First-principles data

Q: What does MACE-MPA-0 (machine-learned potential) give for Li2Y (space group Fd-3m) (on the lattice of Li2Ca)?
A: The polycrystalline longitudinal sound velocity is 3.104 km/s, the vt (polycrystal) is 1.691 km/s and the elastic-constant Debye temperature TD is 184.4 K.

Task: estimate the rev-vdW-DF2 result for WReTe4 (space group No. 187).
Answer: bulk modulus B 33 GPa

Task: estimate the MACE-MPA-0+D3(BJ) (machine-learned potential) result for ordered MoS1.5Se0.5 (space group No. 156) (-1.5% uniaxial strain along [1-100]) (remark: without LO-TO splitting).
Answer: ω_max(Γ) 484 cm⁻¹

Task: estimate the PBEsol result for a two-dimensional (2D) nanosheet of SnSSe (+2% biaxial strain in its plane).
Answer: lowest optical phonon frequency at Γ (imaginary shown as negative) 132.6 cm⁻¹